Simulation summary

Crystal  Symmetry  System  Method  Remark  Result
TiMg2GeN4  #31  holes in the valence band  r2SCAN+SOC  -  S at carrier concentration 1e+18 cm⁻³ and T = 600 K 742 μV K⁻¹; S at carrier concentration 1e+19 cm⁻³ and T = 600 K 544 μV K⁻¹; S at carrier concentration 1e+20 cm⁻³ and T = 600 K 349 μV K⁻¹; S at carrier concentration 1e+21 cm⁻³ and T = 600 K 173 μV K⁻¹
RhNb3P6O24  #146  conduction-band electrons  HSE06+SOC  The electrons are so heavy that they may hop rather than move in bands, which the calculation assumes  (S²σ/τ)_max at T = 300 K 6.1 ×10¹⁰ W/(m K² s); (S²σ/τ)_max at T = 600 K 6.0 ×10¹⁰ W/(m K² s); (S²σ/τ)_max at T = 900 K 5.6 ×10¹⁰ W/(m K² s)